Computed values

r2SCAN with HSE06 band edges predicts that Se vacancy in Mg2Zn3SeS4 (space group I-4m2) (remark: further charges may be stable) has a unpaired electrons (charge +2) of 0.00, a unpaired electrons (charge 0) of 0.00 and a unpaired electrons (charge -1) of 1.
r2SCAN with HSE06 band edges predicts that a Va_O center in NdBi₂O₄I (space group P4/mmm, tetragonal) (remark: further charges may be stable) has a unpaired electrons (charge +2) of 0.00 and a unpaired electrons (charge +1) of 1.